Simulation summary

| formula | space group | system | theory | result |
|---|---|---|---|---|
| CoFe₂Ti₃ | Cm, no. 8 | using the Mn₃Fe₂Co cell parameters | GGA-PBEsol | mean nearest-neighbour (NN) spacing 2.338 Å; ⟨dNN⟩ (Ti site, 8-fold coordination) 2.421 Å |
| Pb2Zn3S2Se3 | Imm2 | on the lattice of Cd2Zn3S2Se3 | GGA-PBEsol | mean nearest-neighbour (NN) spacing 2.434 Å; ⟨dNN⟩ (Pb site, 4-fold coordination) 2.751 Å |
| Be₂Hg₃S₅ | R3m, no. 160 | [0001] axis strained by -3%, remaining dimensions unchanged | r²SCAN | mean nearest-neighbour (NN) spacing 2.251 Å; minimum first-shell distance around Be 2.009 Å; longest Be–X distance (X = first-shell neighbor) 2.289 Å |
| Fe₅Sc | P6/mmm, no. 191 | +3% shear deformation between [11̄00] and [112̄0] | r²SCAN | mean nearest-neighbour (NN) spacing 2.500 Å; minimum first-shell distance around Fe 2.434 Å; longest Fe–X distance (X = first-shell neighbor) 2.498 Å |
| In3Au2Sb5 | C2/m | on the lattice of In3Ga2Sb5 | r²SCAN | mean nearest-neighbour (NN) spacing 2.886 Å; ⟨dNN⟩ (Au site, 6-fold coordination) 2.848 Å |
| LiF2H | R-3m | +4.5% biaxial strain in the (11-20) plane, other dimensions held | GGA-PBEsol | mean nearest-neighbour (NN) spacing 1.387 Å; minimum first-shell distance around F 1.159 Å; longest F–X distance (X = first-shell neighbor) 1.159 Å |
| CaGe₂MnRu | I4̄m2, no. 119 | 120° spiral spin structure | GGA-PBEsol | mean nearest-neighbour (NN) spacing 2.571 Å |
| Rh5Pt | P-62m | on the lattice of Pd5Pt | r²SCAN | mean nearest-neighbour (NN) spacing 2.734 Å; ⟨dNN⟩ (Rh site, 12-fold coordination) 2.770 Å |
| Hg2SSe | Pmmn | on the lattice of Cd2SSe | r²SCAN | mean nearest-neighbour (NN) spacing 2.744 Å; ⟨dNN⟩ (Hg site, 6-fold coordination) 2.789 Å |
| Co₂Ga₃Zr₃ | P6̄2m, no. 189 | +6.75% shear deformation between [11̄00] and [0001] | r²SCAN | mean nearest-neighbour (NN) spacing 2.600 Å; minimum first-shell distance around Co 2.545 Å; longest Co–X distance (X = first-shell neighbor) 2.713 Å |
| AuBiPb | P3m1, no. 156 | +2% biaxial strain in (0001), no Poisson relaxation | r²SCAN | mean nearest-neighbour (NN) spacing 2.880 Å; minimum first-shell distance around Au 2.840 Å; longest Au–X distance (X = first-shell neighbor) 2.961 Å |
| H₆RhSc | R3̄m, no. 166 | using the YRhH₆ cell parameters | r²SCAN | mean nearest-neighbour (NN) spacing 1.736 Å; ⟨dNN⟩ (Sc site, 12-fold coordination) 2.416 Å |